Task: estimate the SOGGA result for CsSnCl₂Br (space group #8).
Answer: volume 35.4 Å^3/atom

Q: What does r2SCAN give for NaGaO₂ (sodium gallate) (space group #166) (+3% biaxial strain in the (0001) plane, other dimensions held)?
A: The average nearest-neighbor distance is 2.139 Å, the d_min(Na–first shell) is 2.401 Å and the d_max from Na to its first coordination shell is 2.401 Å.

Q: What does HSE06+D3(BJ) give for LaTeCl (space group Pmmn)?
A: The maximum phonon frequency at Γ (simulation cell) is 215.3 cm^-1.

Task: estimate the PET-OMat-S (machine-learned potential) result for CdSnO₃ (cadmium metastannate) (space group #167) (remark: without LO-TO splitting).
Answer: highest phonon wavenumber at q = 0 (without LO–TO splitting) 664 cm^-1